ordered W$_{0.5}$Mo$_{0.5}$Ru (Pmmm), constrained to the WMoPt$_2$ lattice
functional: PET-OMAD-S (machine-learned potential)
lowest optical phonon at the zone centre (negative if imaginary): -31.76 cm⁻¹